Calculated properties

## W6Ag (R-3), (10-11) surface, 7.8 Å film
TM results
density of states within about 0.2 eV of the Fermi level: 0.873 states/eV per atom